crystal; space group; system; measured; theory; remark; result
V; Im-3m; (110) surface, 16.7 Å film; V (Im-3m): work function 4.1 eV (value at 0 K); r2SCAN; -; electron work function 4.90 eV
Ga3PAsSb; #156; Ga_As^{0}, periodic cell with 24 atoms; -; PBEsol; -; electronic DOS in a window of about ±0.4 eV centered on the Fermi energy 0.207 states/eV per atom
CaCuO2; P4/mmm; Sb substituting for Ca, 1 in 8; -; PBE; -; electronic DOS in a window of about ±0.4 eV centered on the Fermi energy 0.177 states/eV per atom
ordered AlTe0.5S0.5; -; ultrathin sheet; -; LDA; doubtful; conduction band minimum below the vacuum level 3.81 eV
TaNbCN; #156; O_N, doped with 11.1% oxygen and biaxially strained by -0.5% in the (0001) plane; -; rev-vdW-DF2; -; electronic DOS in a window of about ±0.4 eV centered on the Fermi energy 0.379 states/eV per atom
TaSiC2; #160; C_Si^{0}, supercell size: 28 atoms, reference: pure elements; -; r2SCAN; -; formation energy 4.74 eV
In2GaSc2AlN6; #8; -; -; PBE; -; mixing enthalpy with respect to P31m In2GaAl3N6 and P31m In2GaSc3N6 -3.732 meV/atom
manganese(II) iodide (MnI2); #164; -; ordered moment 4.6 μB (hexagonal, for Mn, neutron diffraction); r2SCAN; not the ground state; largest single-site spin moment (m_max) 4.375 μB
ordered Na0.25Li0.75H; #221; -; -; PBE; -; "ρ_calc 1.015 g/cc; mean nearest-neighbour (NN) spacing 2.139 Å; lattice parameter along the a axis 4.277 Å; mean interatomic distance between sodium and its 6 nearest neighbouring atoms 2.139 Å; mean interatomic distance between lithium and its 6 nearest neighbouring atoms 2.139 Å"
ordered FeGe0.5Si0.5; #4; -; -; PBE; -; "lattice parameter along the a axis 4.566 Å; b-axis lattice constant 4.565 Å; length of lattice vector c 4.575 Å; ρ_calc 7.399 g/cc; mean nearest-neighbour (NN) spacing 2.325 Å; angle between the a and c axes of the conventional cell 90.71 °"
Ta3Ge4Si2; #21; -; -; PBE; doubtful: it includes the strain energy of another functional's geometry; E_f -0.26 eV per atom
CdPbSeTe; P3m1; (11-20) surface, 9.2 Å film; -; HSEsol; -; conduction band minimum below the vacuum level 3.35 eV